First-principles data

| Compound | Space group | experimental value | Theory | Remark | Transverse optical phonon frequency at the Γ point [cm^-1] |
|---|---|---|---|---|---|
| rock-salt MnO | Fm$\bar{3}$m | zone-centre TO phonon = 268 cm⁻¹ (298 K, infrared absorption) | PBE0 | - | 247 |
| pyrochlore O$_{7}$Ti$_{2}$Y$_{2}$ | - | - | revPBE+D3 | the highest polar mode's | 530 |
| rutile ZnF2 | P42/mnm | - | DFT-LDA | the highest polar mode's | 407 |
| α-Li2IrO3 | C2/m | - | HSE | the highest polar mode's | 602 |
| K$_{4}$Nb$_{6}$O$_{17}$ | Pna2$_{1}$ | - | GGA-PBEsol | the highest polar mode's | 902 |
| delafossite CuInO$_{2}$ | - | - | DFT-LDA | the highest polar mode's | 648 |
| YVO4 | I41/amd | - | r2SCAN+D3 | the highest polar mode's | 828 |
| cubic O$_{3}$SrTi | Pm$\bar{3}$m | - | HSEsol | the highest polar mode's | 554 |
| Ag$_{2}$MoO$_{4}$ | Fd$\bar{3}$m | - | r2SCAN+D3 | D3 may have made this false; the highest polar mode's | 789 |
| rock-salt PbSe | - | zone-centre TO phonon = 5.5 meV (rock-salt) | optB88-vdW | - | 42.3 |
| Cr$_{2}$HgS$_{4}$ | Fd$\bar{3}$m | - | r2SCAN+D4 | the highest polar mode's | 364 |
| CsCl-type CsI | - | zone-centre TO phonon = 63.71 cm⁻¹ | r2SCAN+D4 | - | 59.9 |
| cubic CrN | - | - | PBE0 | - | 417 |
| zinc-blende HgSe | F$\bar{4}$3m | zone-centre TO phonon = 121 cm⁻¹ (cubic) | DFT-LDA | - | 132 |
| zinc-blende GaN | F$\bar{4}$3m | zone-centre TO phonon = 553 cm⁻¹ (3C, zero-pressure value of linear fit, Raman under pressure) | r2SCAN-L | - | 532 |
| AlSb | F$\bar{4}$3m | zone-centre TO phonon = 319 cm⁻¹ (300 K) | r2SCAN+D3 | - | 319 |
| coloradoite (HgTe) | - | zone-centre TO phonon = 116 cm⁻¹ | PET-OMat, harmonic, on a structure that the potential relaxed and DFT didn't | - | 102 |
| cubic ZrO2 | Fm-3m | zone-centre TO phonon = 354 cm⁻¹ (fluorite) | r2SCAN+rVV10 | - | 252 |
| cubic perovskite CoF$_{3}$K | - | - | r2SCANh | the highest polar mode's | 222 |
| NaCl-type IK | - | zone-centre TO phonon = 101 cm⁻¹ (rock-salt, single crystal, from assignment of second-order Raman spectra) | r2SCAN+D4 | - | 105 |
| chalcopyrite GeP$_{2}$Zn | I$\bar{4}$2d | - | r2SCAN+D4 | the highest polar mode's | 400 |
| tetragonal F$_{4}$LiY | - | - | HSE | the highest polar mode's | 425 |
| pyrope (Al$_{2}$Mg$_{3}$O$_{12}$Si$_{3}$) | - | - | r2SCAN+D4 | the highest polar mode's | 984 |
| Mg$_{2}$Si | Fm$\bar{3}$m | zone-centre TO phonon = 271 cm⁻¹ (300 K, dispersive Fourier reflection spectroscopy) | AM05 | - | 281 |